Simulation summary

amorphous InGaZnO4 of low density (5.24 g/cm³), Ga atom (bonded to 4 O; 3.40 Å from the defect) at an O vacancy holding one H (charge -1; as H on metal; the missing O was bonded to 2 In and 2 Zn; nearest metals In at 1.7 Å, Zn at 1.8 Å, In at 2.1 Å, Zn at 2.3 Å and Ga at 3.4 Å) / r2SCAN (remark: not checked against measurements; a learned potential made the glass; it may ionize in a larger cell; metals trap two of the electrons, and in HSE06 such forms are almost never as stable as charge +1; without the cell's charged background, about 0.2 eV higher per unit of positive charge; with the core hole its sign may differ) / initial-state contribution to the Ga 1s binding energy shift from the average over Ga atoms in the defect-free film 0.03 eV / Ga 1s BE shift (initial state only, same atom, defective minus pristine) -0.14 eV
amidinate-to-amidine conversion on Co(0001) (iPr-amd* + CH3CH2OH* → HiPr-amd* + CH3CH2O*), HiPr-amd: N,N'-diisopropylacetamidine, iPr-amd: N,N'-diisopropylacetamidinate / rev-vdW-DF2 / O–H distance in the transition state, breaking bond 1.17 Å / N–H distance in the transition state, forming bond 1.33 Å / magnitude of the imaginary vibrational wavenumber at the saddle point, slab kept rigid 692 cm⁻¹ / q_Bader(ads) at the TS -0.57 e / zero-point vibrational energy correction to the forward reaction barrier -0.09 eV
amorphous In-Ga-Zn oxide (In:Ga:Zn = 1:4:1), O atom (neighbours Ga at 1.86 Å (which has 4 O), Ga at 1.88 Å (3 O), Zn at 2.12 Å (4 O), Ga at 2.19 Å (5 O); 3.27 Å from the defect) at an O vacancy (charge +1; the missing O was bonded to 1 In and 3 Ga; nearest metals Ga at 1.8 Å, Ga at 2.1 Å, Ga at 2.5 Å, In at 2.5 Å and Ga at 3.2 Å) / LAK on r2SCAN geometries (remark: not checked against measurements; a learned potential made the glass; this form is never the stable one in HSE06) / isotropic hyperfine interaction constant of the ¹⁷O nucleus -34.8 MHz / smallest-magnitude ¹⁷O A-tensor principal component -25.9 MHz / intermediate-magnitude principal value of the ¹⁷O hyperfine tensor -26.2 MHz / ¹⁷O hyperfine principal value (largest in magnitude) -52.4 MHz
cubic CeO2, Ru in an interstitial position / DD-RSH-CAM (remark: a lower state may be missing; this method missed its lab check on levels) / zero-phonon line for hole capture in charge state +2 2.64 eV / reorganisation energy λ for hole capture by a centre of charge +2 0.78 eV / ⟨ħω⟩ (h⁺ capture, initial q = +2) 62 meV / Huang–Rhys factor S (lower bound, hole capture, q = +2) 12.5 / classical NMP hole-capture barrier (initial charge state +2) 1.11 eV / vertical emission energy for radiative hole capture by the +2 state 1.86 eV
H-free amorphous silicon oxycarbide with 9 at.% C (Si42C10O64 model), reaction Si-C + H2O → Si-OH + H-C of one molecule with one Si-C bond, single typical site, bond length 1.89 Å, target Si coordination: 3 O and 1 C, leaving C coordination: 4 Si, angles to the bond at C: 107°, 114°, 117° / r2SCAN+rVV10 (remark: not checked against measurements; the glass is a bond-switching model) / initial-state energy (molecule next to the bond) referenced to the free gas and the bare glass -0.20 eV
w-AlN, B on the Al site next to O on the N site, charge +1, Cs symmetry, atom: the defect's O, with 3 Al as neighbours / r2SCAN / highest single-atom vibrational wavenumber with all other atoms frozen 601 cm⁻¹ / middle principal Einstein frequency of the atom with the rest of the lattice held fixed 578 cm⁻¹ / single-atom vibrational frequency in the softest direction with all other atoms frozen 374 cm⁻¹
gaseous IrCp(NCMe), name: (acetonitrile)(cyclopentadienyl)iridium / B2GP-PLYP-D3(BJ)//ωB97X-D3(BJ) (remark: not checked against measurements; spin-contaminated) / adiabatic EA 0.77 eV / vertical detachment energy of the anion 1.13 eV
Cl atom loss from gas-phase POCl3⁻ to give POCl2⁻ / ωB97M-V//ωB97X-D3(BJ) (remark: not checked against measurements) / energy of dissociation at 0 K 1.62 eV
amorphous multicomponent oxide with In, Ga and Zn cations in a mole ratio of 5:1:6, O atom (bonded to 1 In and 3 Zn; 3.93 Å from the defect) at interstitial H (charge -1; as H on metal; nearest metals Zn at 1.7 Å, Zn at 1.8 Å, Zn at 2.7 Å, Zn at 3.1 Å and Zn at 3.2 Å) / r2SCAN (remark: such values missed their lab check; a learned potential made the glass; usually not the lowest form at this charge) / ¹⁷O QCC (C_Q) -2.04 MHz / EFG asymmetry parameter η 0.52
amorphous multicomponent oxide with In, Ga and Zn cations in a mole ratio of 5:1:3, O atom (bonded to 3 In and 1 Zn; 3.33 Å from the defect) at an O vacancy (charge +2; the missing O was bonded to 2 In and 1 Zn; nearest metals Zn at 2.2 Å, In at 2.3 Å, In at 2.7 Å, Zn at 3.2 Å and In at 3.3 Å) / LAK on r2SCAN geometries (remark: such values missed their lab check; a learned potential made the glass) / ¹⁷O QCC (C_Q) 3.17 MHz
aqueous [Pt(C3H2O4)(H2O)2] complex, square planar, singlet, ligand bound by 2 carboxyl O; ligand, in any protonation state: malonate / B3LYP-D4/C-PCM with no outer waters (remark: a structure keeps a stray imaginary mode) / d(O–H) of the most positively charged hydrogen 0.975 Å / zero-point energy (ZPE) 279.2 kJ mol⁻¹ / number of atoms directly bonded to the platinum atom 4
α-quartz SiO2 (P3221), C in an interstitial position, overall spin moment 1 μB when the defect charge is +1, 0 μB when it is 0 / r2SCAN (remark: one charge is never the lowest (negative U); the same atoms are lower as another defect; such values missed their lab check) / emission linewidth at 0 K for electron capture by the +1 charge state 0.73 eV